At the HSE06+D3(BJ) level, a neutral S_{Ga} center (site 1 of 2) in trigonal In2GaSe2S [P3m1] (vs. pure elements, 36 atoms/cell) (remark: doubtful: it includes the strain energy of another functional's geometry) shows a defect formation energy of 2.60 eV.
According to GGA-PBEsol, monoclinic ordered ZnSi0.75Ge0.25O3 [Cm] has a volume of 12.7 Å³ per atom.